DFT results

* Ru(cymene)(chd) adsorbed on Ru(0001) precovered with 7.5 O per nm², 1.59 nm² cell, chd: 1,3-cyclohexadiene, cymene: p-cymene: r2SCAN+rVV10//rev-vdW-DF2 (remark: the same calculation in rev-vdW-DF2 missed its lab check on clean surfaces; includes a transfer of charge that depends on the cell, and is probably overstated; it binds differently on the clean surface) adsorption energy penalty vs. the clean surface (positive = weaker binding) 0.83 eV